DFT results

At the WC level, Ni₃Sb (space group Pm3̄m, #221) shows a density of states within about 0.2 eV of the Fermi energy of 0.895 states/eV per atom, a mean Fermi speed of 2.731 10⁵ m/s, a shear modulus (VRH average) of 70.79 GPa, a Hill-averaged Young's modulus of 188.8 GPa, a second-order elastic constant C11 of 273.6 GPa and a second-order elastic constant C12 of 147.0 GPa. According to mBEEF, AsP (space group C2/m, #12) (at 0.5 gigapascals) (remark: doubtful: it relaxed to a cell whose proportions differ from the given one's by over 8%) has a density of states within about 0.2 eV of the Fermi energy of 0.152 states/eV per atom and a mean Fermi speed of 9.743 10⁵ m/s. At the PBEsol level, TiGe₂ (space group I4/mmm, #139) shows a density of states within about 0.2 eV of the Fermi energy of 0.912 states/eV per atom and a mean Fermi speed of 4.255 10⁵ m/s. According to vdW-DF3-opt2, Cu₅Ge (space group R32, #155) has a density of states within about 0.2 eV of the Fermi energy of 0.276 states/eV per atom.